1. C$_{10}$H$_{16}$N$_{2}$O$_{8}$ in P-1: r2SCAN+rVV10 effective hole mass 20° away from the [101] direction 5.7 mₑ, effective hole mass 6° away from the [10−1] direction 9.2 mₑ, effective hole mass at 4 degrees from the direction perpendicular to the a–c plane 32 mₑ